Calculated properties

According to PBEsol, a substitutional Mn impurity at the Ta site (site 2 of 2) in TaIr (space group Pmma, #51) (1 in every 12 substituted) has a DOS within ~0.4 eV of E_F of 0.752 states/eV per atom, a spin polarization near E_F of -3.62 %, a total spin magnetic moment of the cell of 1.443 Bohr magnetons and a largest local magnetic moment (spin contribution) of 1.861 Bohr magnetons.

According to r²SCAN+rVV10, TaNbW2S8 (space group P3m1) has a DOS within ~0.4 eV of E_F of 0.335 states/eV per atom.